At the r²SCAN+rVV10 level, the Bi2S2Te (11-20) surface (R3m, rhombohedral) shows a surface energy of 0.55 J/m².

At the r2SCAN level, the AlMn6Si (0 1 0) surface (C2/m, monoclinic) shows a surface energy of 1.86 J/m².

According to r2SCAN, the (110) surface of AgCu2PS4 (I-4) (remark: perhaps lowered by a distortion) has a surface energy of 0.40 J/m².

According to r2SCAN, the α-O4SiTh (3 1 0) surface has a surface energy of 1.12 J/m².

At the r²SCAN+rVV10 level, the (100) surface of RaAg2GeS4 (I222) shows a surface energy of 0.47 J/m².

According to r2SCAN, the Ni6Ti7 (0001) surface (R-3m, rhombohedral) has a surface energy of 2.15 J/m².

At the r2SCAN level, the O6OsSr2Ta (1 1 1) surface (C2/m, monoclinic) shows a surface energy of 1.35 J/m².

According to r²SCAN+rVV10, the AgBi3 (10-14) surface (R-3m, rhombohedral) has a surface energy of 0.48 J/m².